Calculated properties

| Compound | Case | Theory | Remark | Result |
|---|---|---|---|---|
| β-Si3N4(0001) with 6.0 NH2 and 6.0 NH per nm² | reaction N-Ta(NH2)2(NMe2)2* + NH3 → N-Ta(NH2)3(NMe2)* + HNMe2 (co-reactant's ligand exchange; following N-H* + Ta(NMe2)5 → N-Ta(NMe2)4* + HNMe2 and then N-Ta(NMe2)4* + NH3 → N-Ta(NH2)(NMe2)3* + HNMe2 and then N-Ta(NH2)(NMe2)3* + NH3 → N-Ta(NH2)2(NMe2)2* + HNMe2; the grafted Ta is bonded to one NH of the surface), 1.50 nm² cell | rev-vdW-DF2//r²SCAN+rVV10 | not checked against measurements | energy of adsorption of the unreacted species (exothermic taken as negative) -0.41 eV; final-state energy with the by-product desorbed, referenced to the isolated reactants 0.04 eV; ΔE<sub>rxn</sub> from separated reactants to products still adsorbed on the surface 0.20 eV |
| hydroxylated (101) face of α-cristobalite (SiO<sub>2</sub>) bearing 4.9 Q³ silanols per nm² | etch step (*O)3SiF + HF(g) → (*O)2SiF2 + *OH (HF breaking the Si-O back bond; biaxially strained by -2%), A<sub>cell</sub> = 1.57 nm² | HSE06-D3(BJ)//r²SCAN+rVV10 with a CCSD(T) cluster correction | not checked against measurements | adsorption energy of the pre-reaction complex (negative if exothermic) -0.62 eV; reaction energy ΔE<sub>r</sub> (product relative to isolated reactants) 0.27 eV |
| (2×1) dimer reconstruction of silicon (100) bearing one chemisorbed hydrogen atom on each dimer atom | reaction Si-H* + SiMe3(NHSiMe3) → Si-NHSiMe3* + SiHMe3 (ligand's swap with surface hydrogen), A<sub>cell</sub> = 1.18 nm² | HSE06-D3(BJ)//r²SCAN+rVV10 | not checked against measurements | energy of adsorption of the unreacted species (exothermic taken as negative) -0.65 eV; final-state energy with the by-product desorbed, referenced to the isolated reactants -0.15 eV; ΔE<sub>rxn</sub> from separated reactants to products still adsorbed on the surface -0.64 eV; gaseous product desorption energy 0.50 eV |
| 2×2 adatom structure of clean Ge(111) | reaction Ga(C2H5)3(g) → Ga(C2H5)2* + C2H5* (dissociative adsorption; Ga(C2H5)2 goes to the Ge rest atom and C2H5 to the Ge adatom) at an adatom and the nearest rest atom (bare Ge and bare Ge), in-plane supercell area 1.66 nm² | HSE06-D3(BJ)//r²SCAN+rVV10 | not checked against measurements | precursor-state adsorption energy before reaction (negative = bound) -1.32 eV; ΔE<sub>rxn</sub> from the separated reactants to the product -2.01 eV |